First-principles data

According to HSEsol, KScTe2 (#194) has a theoretical smallest direct gap of 2.213 eV, a hole mass (harmonic mean over directions) of 0.325 m_e, a shear modulus (Hill average) of 20.64 GPa, a Young's modulus (Hill average) of 51.59 GPa, an elastic constant C11 of 63.71 GPa and an elastic constant C12 of 22.05 GPa.
At the HSE06 level, indium oxyfluoride (#14) (constrained to the ScOF lattice) shows a theoretical smallest direct gap of 2.981 eV.
According to HSE06, NaAu3TiTe4 (#215) has a theoretical smallest direct gap of 1.836 eV.
At the WC level, Mg2Zn2SeS3 (#5) shows a theoretical smallest direct gap of 2.352 eV.
At the r2SCAN+D4 level, Sr6Ca2N4Se (R3m) (+0.8% biaxial strain in the (0001) plane) shows a theoretical smallest direct gap of 0.537 eV.
At the PBE0-1/3 level, Y2ScInN4 (#25) (uniaxial [001] strain of -2.4%) shows a theoretical smallest direct gap of 3.165 eV.
According to LDA, ordered chalcopyrite zinc tin phosphide has a theoretical smallest direct gap of 0.829 eV. Measurements on it find a band gap of 1.66 eV (chalcopyrite, at Γ).
According to HSE06, Sr2MgTe3 (P-3m1) has a theoretical smallest direct gap of 2.817 eV.